Mn4C (Pm-3m), neutral Va_Mn center (12-fold site), simulation box of 40 atoms / r2SCAN / average outward breathing displacement of the defect's nearest neighbours: 0.019 Å / maximum atomic displacement in the host lattice: 0.019 Å
HfWTi2O8 (Cmmm), neutral Va_O center (next to 2 Ti and 1 W), simulation box of 24 atoms / r2SCAN / average outward breathing displacement of the defect's nearest neighbours: -0.231 Å / maximum atomic displacement in the host lattice: 0.610 Å
Na4TiO4 (P-1), neutral Na vacancy (site 3 of 4), 36-atom cell / r2SCAN / average outward breathing displacement of the defect's nearest neighbours: 0.191 Å / maximum atomic displacement in the host lattice: 0.355 Å
Ti6IrPd (Pm-3), neutral Va_Pd center, simulation box of 32 atoms / r2SCAN / average outward breathing displacement of the defect's nearest neighbours: 0.046 Å / maximum atomic displacement in the host lattice: 0.050 Å
Hf3TaS2Se6 (P2/m), neutral Se_S center, simulation box of 36 atoms / r2SCAN+D3(BJ) / average outward breathing displacement of the defect's nearest neighbours: 0.026 Å / maximum atomic displacement in the host lattice: 0.028 Å
LaY3Ni8 (Cm), neutral Va_Ni center (site 3 of 4), simulation box of 36 atoms / r2SCAN / average outward breathing displacement of the defect's nearest neighbours: 0.063 Å / maximum atomic displacement in the host lattice: 0.270 Å
ScTiSnN (P6_3mc), neutral Va_Ti center, simulation box of 32 atoms / r2SCAN / average outward breathing displacement of the defect's nearest neighbours: 0.133 Å / maximum atomic displacement in the host lattice: 0.134 Å
Mg2Au4AgZn (P4/mmm), neutral Au_Ag center, simulation box of 32 atoms / r2SCAN / average outward breathing displacement of the defect's nearest neighbours: 0.000 Å / maximum atomic displacement in the host lattice: 0.032 Å
In6N5As (Cm), neutral Va_N center (site 3 of 3), simulation box of 36 atoms / r2SCAN / average outward breathing displacement of the defect's nearest neighbours: 0.041 Å / maximum atomic displacement in the host lattice: 0.286 Å
Cu2AsO4 (I41/amd), neutral Cu-on-As antisite, 28-atom cell / r2SCAN / average outward breathing displacement of the defect's nearest neighbours: 0.264 Å / maximum atomic displacement in the host lattice: 0.299 Å
KLaFe2O6 (P4/mmm), neutral Va_O center (site 2 of 3), simulation box of 40 atoms / r2SCAN / average outward breathing displacement of the defect's nearest neighbours: 0.056 Å / maximum atomic displacement in the host lattice: 0.392 Å
Sr3Pt4Zn4 (Immm), neutral Zn vacancy (3-fold site), 33-atom cell / r2SCAN / average outward breathing displacement of the defect's nearest neighbours: 0.171 Å / maximum atomic displacement in the host lattice: 0.244 Å
Mn4AlSnC2 (P-6m2), neutral Va_Al center, simulation box of 32 atoms / r2SCAN (remark: not the ground state) / average outward breathing displacement of the defect's nearest neighbours: 0.002 Å / maximum atomic displacement in the host lattice: 0.037 Å
InTeI (C2/m), neutral Te_I center, simulation box of 36 atoms / r2SCAN+D3(BJ) / average outward breathing displacement of the defect's nearest neighbours: -0.120 Å / maximum atomic displacement in the host lattice: 0.166 Å
Sc2Co12P7 (P-6), neutral Va_Sc center (12-fold site), simulation box of 42 atoms / PBEsol / average outward breathing displacement of the defect's nearest neighbours: -0.021 Å / maximum atomic displacement in the host lattice: 0.059 Å
Ca2Cu4ZnGe3 (P-4m2), neutral Zn_Cu center (site 2 of 3), simulation box of 30 atoms / PBEsol / average outward breathing displacement of the defect's nearest neighbours: 0.070 Å / maximum atomic displacement in the host lattice: 0.072 Å
BaGeP2 (I-42d), neutral Ge_P center, simulation box of 32 atoms / r2SCAN / average outward breathing displacement of the defect's nearest neighbours: 0.034 Å / maximum atomic displacement in the host lattice: 0.095 Å
SrPt4ZnSb (P-1), neutral Va_Pt center (site 3 of 4), simulation box of 42 atoms / r2SCAN / average outward breathing displacement of the defect's nearest neighbours: -0.101 Å / maximum atomic displacement in the host lattice: 0.476 Å
Ti2SiGe (Pmmm), neutral Si_Ge center, simulation box of 32 atoms / r2SCAN / average outward breathing displacement of the defect's nearest neighbours: -0.044 Å / maximum atomic displacement in the host lattice: 0.128 Å
Na4AuCoO5 (Cmcm), neutral Va_O center (3-fold site), simulation box of 44 atoms / r2SCAN / average outward breathing displacement of the defect's nearest neighbours: 0.283 Å / maximum atomic displacement in the host lattice: 0.283 Å
BaCa (R-3m), neutral Ba_Ca center, simulation box of 32 atoms / r2SCAN / average outward breathing displacement of the defect's nearest neighbours: 0.089 Å / maximum atomic displacement in the host lattice: 0.101 Å
PtNi5Se8 (I-4m2), neutral Va_Ni center (6-fold site), simulation box of 28 atoms / r2SCAN / average outward breathing displacement of the defect's nearest neighbours: -0.013 Å / maximum atomic displacement in the host lattice: 0.072 Å
Ba2IrCu (R3m), neutral Cu_Ir center, simulation box of 28 atoms / r2SCAN / average outward breathing displacement of the defect's nearest neighbours: -0.021 Å / maximum atomic displacement in the host lattice: 0.090 Å
SrPt5Sb (P-1), neutral Va_Sb center, simulation box of 42 atoms / r2SCAN / average outward breathing displacement of the defect's nearest neighbours: 0.143 Å / maximum atomic displacement in the host lattice: 0.293 Å
TiMo2Al2 (P4/mbm), neutral Va_Ti center, simulation box of 30 atoms / r2SCAN / average outward breathing displacement of the defect's nearest neighbours: -0.241 Å / maximum atomic displacement in the host lattice: 0.248 Å
CsH2N (P1), neutral Va_Cs center, simulation box of 52 atoms / r2SCAN / average outward breathing displacement of the defect's nearest neighbours: -0.093 Å / maximum atomic displacement in the host lattice: 1.078 Å
Sr3Zn8Ga3 (C2/m), neutral Va_Ga center (4-fold site), simulation box of 28 atoms / r2SCAN / average outward breathing displacement of the defect's nearest neighbours: -0.078 Å / maximum atomic displacement in the host lattice: 0.161 Å
Bi4Sb2Se3Te6 (P3m1), neutral Sb_Bi center (site 2 of 4), simulation box of 45 atoms / r2SCAN+D3(BJ) / average outward breathing displacement of the defect's nearest neighbours: -0.037 Å / maximum atomic displacement in the host lattice: 0.071 Å
RuAuZn2 (P4/mmm), neutral Zn_Au center, simulation box of 32 atoms / r2SCAN / average outward breathing displacement of the defect's nearest neighbours: -0.029 Å / maximum atomic displacement in the host lattice: 0.078 Å
Ti3In (Fm-3m), neutral Ti vacancy (next to 8 Ti), 32-atom cell / r2SCAN / average outward breathing displacement of the defect's nearest neighbours: -0.147 Å / maximum atomic displacement in the host lattice: 0.147 Å
Zr6CoCl15 (Im-3m), neutral Cl vacancy (site 1 of 2), 44-atom cell / r2SCAN / average outward breathing displacement of the defect's nearest neighbours: 0.098 Å / maximum atomic displacement in the host lattice: 0.098 Å
FeCoP4 (P2/m), neutral Va_Fe center, simulation box of 24 atoms / PBEsol / average outward breathing displacement of the defect's nearest neighbours: -0.073 Å / maximum atomic displacement in the host lattice: 0.208 Å